{"formula": "Pd2AgSb", "sg": "P4/mmm", "xc": "BLYP", "E_f [eV atom⁻¹]": -0.15}